Simulation summary

HfZr$_{2}$CN$_{2}$ (0 1 0) surface (Immm, No. 71), 9.2-Å-thick slab / revPBE / vacuum work function: 2.35 eV
HfRe$_{2}$ (10$\bar{1}$0) surface (P6$_{3}$/mmc, No. 194), 4.5-Å-thick slab / optB88-vdW / vacuum work function: 4.34 eV
ordered W$_{0.5}$Mo$_{0.5}$ (0 1 0) surface (Cmmm, No. 65), 11.1-Å-thick slab / RPBE / vacuum work function: 4.45 eV
Co$_{2}$NiSi$_{6}$ (1 0 0) surface (Immm, No. 71), 5.6-Å-thick slab / DFT-PBEsol / vacuum work function: 4.95 eV
TiGeSi (0 0 1) surface (P2/c, No. 13), 6.1-Å-thick slab / DFT (LDA) / vacuum work function: 4.74 eV
PtNiSi$_{2}$ (0 1 0) surface (Pmc2$_{1}$, No. 26), 11.5-Å-thick slab / DFT (LDA) / vacuum work function: 4.97 eV
ordered Ta$_{0.5}$Nb$_{0.5}$C (11$\bar{2}$0) surface (P$\bar{6}$m2, No. 187), 6.2-Å-thick slab / DFT-PBE / vacuum work function: 4.13 eV
GaSe, neutral selenium on the gallium site in a sheet, cell size N$_{atoms}$ = 36 / DFT-PBEsol (remark: doubtful) / vacuum work function: 4.96 eV
HfCoNiSi$_{2}$ (1 0 0) surface (I$\bar{4}$m2, No. 119), 3.7-Å-thick slab / DFT-PBEsol / vacuum work function: 4.49 eV
TiAl$_{4}$ (0 0 1) surface (Immm, No. 71), 21.1-Å-thick slab / DFT-PBE / vacuum work function: 4.64 eV
ordered TiCl$_{1.5}$Br$_{1.5}$ (R3, No. 146), two-dimensional crystal, 1 monolayer / PBE+D3(BJ) (remark: doubtful) / vacuum work function: 5.18 eV
TiAu$_{3}$ (1 0 0) surface (I4/mmm, No. 139), 4.3-Å-thick slab / DFT-PBEsol / vacuum work function: 5.03 eV
In, (001) film, about 9 Å thick, with Al for the outermost In / DFT-PBE (remark: doubtful) / vacuum work function: 3.94 eV
PtCoSi$_{4}$ (11$\bar{2}$0) surface (R$\bar{3}$m, No. 166), 7.7-Å-thick slab / DFT-PBEsol / vacuum work function: 5.10 eV
SiS2, Cl substituting for S in a sheet, 1 in 24 / DFT-PBEsol / vacuum work function: 3.91 eV
ε-Au$_{3}$In (1 0 0) surface, 4.7-Å-thick slab / DFT-PBEsol / vacuum work function: 4.75 eV